r²SCAN+rVV10 run on C14H26N4 (space group P-1) finished: shortest C–H distance = 1.09 Å, shortest C–N distance = 1.30 Å, first-neighbor distance r(N–N) = 1.33 Å
r²SCAN+rVV10 run on K8I4BrCl3 (space group R-3m) finished: shortest K–Cl distance = 3.20 Å, shortest K–Br distance = 3.25 Å, shortest K–I distance = 3.42 Å
DFT-r2SCAN run on Zn8Au3Pt (space group Fmmm) finished: shortest Pt–Zn distance = 2.56 Å, shortest Au–Zn distance = 2.62 Å
DFT-r2SCAN run on AlPb4Sb3O13 (space group R3m) finished: shortest Al–O distance = 1.94 Å, shortest Sb–O distance = 1.95 Å, shortest Pb–O distance = 2.27 Å
DFT-r2SCAN run on La2Pt4CuAs3 (space group P-4m2) finished: shortest Pt–As distance = 2.47 Å, shortest Pt–Cu distance = 2.50 Å, shortest La–Cu distance = 3.31 Å
r²SCAN+U run on RaNiCm2O5 (space group Immm) finished: shortest Ni–O distance = 1.93 Å, nearest-neighbour distance d(Cm–O) = 2.34 Å, shortest Ra–O distance = 2.98 Å
DFT-r2SCAN run on PuY2LaO8 (space group Cmmm) finished: shortest Pu–O distance = 2.00 Å, shortest Y–O distance = 2.18 Å, shortest La–O distance = 2.28 Å
DFT-r2SCAN run on Al16Ru7Zr6 (space group Fm-3m) finished: shortest Ru–Al distance = 2.51 Å, shortest Zr–Al distance = 2.91 Å
DFT-r2SCAN run on Hf3CTe (space group Cmcm) finished: shortest Hf–C distance = 2.26 Å, shortest Hf–Te distance = 2.89 Å
r²SCAN+rVV10 run on ScCuSrTe2Se (space group Cmcm) finished: shortest Cu–Se distance = 2.46 Å, shortest Cu–Te distance = 2.59 Å, shortest Sc–Se distance = 2.78 Å, shortest Sr–Se distance = 3.14 Å
r²SCAN+rVV10 run on Np2MnRb2S6 (space group C2/m) finished: shortest Mn–S distance = 2.63 Å, shortest Np–S distance = 2.70 Å, shortest Rb–S distance = 3.30 Å
r²SCAN+U run on SnFeAc2O6 (space group P21/c) finished: shortest Sn–O distance = 2.06 Å, shortest Fe–O distance = 2.07 Å, shortest Ac–O distance = 2.53 Å
DFT-r2SCAN run on Ca7H12At2 (space group P-6) finished: shortest Ca–H distance = 2.22 Å, shortest H–At distance = 3.21 Å, shortest Ca–At distance = 3.22 Å
DFT-r2SCAN run on Zn4Ag3MgBa2 (space group P-4m2) finished: shortest Ag–Zn distance = 2.67 Å, shortest Mg–Zn distance = 2.78 Å, shortest Ba–Ag distance = 3.47 Å
r²SCAN+U run on TiNaCl2F2 (space group C2/c) finished: shortest Ti–F distance = 1.88 Å, shortest Na–F distance = 2.26 Å, shortest Ti–Cl distance = 2.50 Å
r²SCAN+rVV10 run on BiCl3 (space group Pnma) finished: shortest Bi–Cl distance = 2.52 Å